Simulation summary

compound, system, functional, remark, result
hydroxylated α-Al2O3(0001) slab bearing 15.3 bridging OH per square nanometer of surface, "band of the bend of OH bonded to two Al and Hf (mixed with the symmetric Hf-O stretch of O bonded to two Al and Hf; the 2nd highest in wavenumber of 3 such; 2 modes per cell) at the reacting site after the step O-H* + O-HfCl3* → (O)2HfCl2* + HCl (earlier: HfCl4 binds at O-H and loses Cl as HCl), 1.4 nm² per periodic cell", rev-vdW-DF2, not checked against measurements; the product may have lower forms, "integrated IR absorption intensity per cell, polarised along the surface normal 40 km/mol"
clean Si(001)-2×1, "band of the symmetric B-H stretch of BH2 bonded to two Ge (one mode per cell) at the reacting site after the step BH3(g) → BH2* + H* (at the two atoms of one dimer (bare Ge and bare Ge)), 2.4 nm² cell", PBEsol, not checked against measurements; the product may have lower forms, "integrated IR absorption intensity per cell, polarised along the surface normal 12 km/mol"
OH-terminated α-cristobalite SiO2(101) with 4.9 single Si-OH groups per nm², "band of the O-H stretch of OH bonded to Ru and Si (one mode per cell) at the reacting site after the step O-H* + Ru(EtCp)(dmpd) → O-Ru(EtCp)* + Hdmpd (dmpd = 2,4-dimethylpentadienyl), 1.6 nm² per periodic cell", r2SCAN+rVV10, not checked against measurements; the product may have lower forms, "integrated IR absorption intensity per cell, polarised along the surface normal 7.7 km/mol"
"NH2/NH-terminated β-Si3N4(0001) (6.0 NH2 nm⁻², 6.0 NH nm⁻²)", "band of the rock of CH3 bonded to C (the 2nd highest in wavenumber of 3 such; 2 modes per cell) at the reacting site after the step N-H* + Hf(NEtMe)4 → N-Hf(NEtMe)3* + HNEtMe, 1.5 nm² per periodic cell", rev-vdW-DF2, not checked against measurements; the product may have lower forms, "integrated IR absorption intensity per cell, polarised along the surface normal 0.3 km/mol"
hydroxylated m-HfO2(-111) (2.3 terminal OH and 2.3 μ-OH per nm²), "band of the O-H stretch of hydrogen-bonded OH bonded to two Hf (the lower in wavenumber of 2 such; one mode per cell) at the reacting site after the step O-H* + HfI4 → O-HfI3* + HI, 1.3 nm² per periodic cell", PBEsol, "not checked against measurements; the product may have lower forms; rough, from few k-points", IR band intensity per simulation cell (sum over both field directions parallel to the surface) 4000 km/mol
pristine Ru(0001), "band of the up-and-down vibration of H bonded to three Ru (one mode per cell) at the reacting site after the step aniline → NHPh* + H* (aniline dissociates at a bond to H), 1.0 nm² per periodic cell", rev-vdW-DF2, not checked against measurements; the product may have lower forms, "integrated IR absorption intensity per cell, polarised along the surface normal 0.0 km/mol"